Computed values

r2SCAN+SOC predicts that a (001)-oriented surface of Pt2Ag3 intermetallic (P4_2/m, tetragonal) (8.0 Å thick film) has a calculated VBM–CBM gap of 0.00 eV.
LDA gives a (100)-oriented surface of MnNiCu2 intermetallic (I4/mmm, tetragonal) (5.3 Å thick film) a calculated VBM–CBM gap of 0.00 eV.
r2SCAN predicts that a 2D sheet of aluminum monoselenide (P6_3mc, hexagonal) (N = 4 layers) has a calculated VBM–CBM gap of 1.65 eV.
LDA predicts that a (001)-oriented surface of RbHgBr3 (rubidium mercury bromide) (C2/m, monoclinic) (5.1 Å thick film) has a calculated VBM–CBM gap of 3.18 eV.
HSE06 gives a (010)-oriented surface of Sc3Hf2ZrN6 (scandium hafnium zirconium nitride) (C2/m, monoclinic) (14.3 Å thick film) a calculated VBM–CBM gap of 0.00 eV.
HSE06 predicts that CdInPSe (R3m) has a calculated VBM–CBM gap of 1.30 eV.
r2SCAN+rVV10 predicts that a (100)-oriented surface of CaRuSn intermetallic (P4/nmm, tetragonal) (9.0 Å thick film) has a calculated VBM–CBM gap of 0.00 eV.
Experimentally, InS (orthorhombic, Pnnm) has a band gap of 2.07 eV (4.2 K). HSE06+D3(BJ) predicts that indium monosulfide (Cmcm, orthorhombic) has a calculated VBM–CBM gap of 1.49 eV.
LDA gives LaCo2Ga5 intermetallic (Immm, orthorhombic) a calculated VBM–CBM gap of 0.00 eV.
SOGGA11 gives Ni6SnGeSe8 (Imm2) a calculated VBM–CBM gap of 0.00 eV.
HSE06 predicts that the (010) surface of La3Pt3P2 (Cmcm) (11.0 Å film) has a calculated VBM–CBM gap of 0.00 eV.
HSE06 gives HfCoPt2 intermetallic (I4/mmm, tetragonal) a calculated VBM–CBM gap of 0.00 eV.
HISS gives the (110) surface of MgVRu2 (P4/mmm) (8.4 Å film) a calculated VBM–CBM gap of 0.00 eV.
HSE12s gives barium orthosilicate(010) surface (P2_1/m, monoclinic) (14.2 Å thick film) a calculated VBM–CBM gap of 5.00 eV.
HSE06 gives the (10-11) surface of AgCu8 (R-3) (7.6 Å film) a calculated VBM–CBM gap of 0.00 eV.
r2SCAN gives a (110)-oriented surface of LaAu2 intermetallic (Imma, orthorhombic) (3.9 Å thick film) a calculated VBM–CBM gap of 0.00 eV.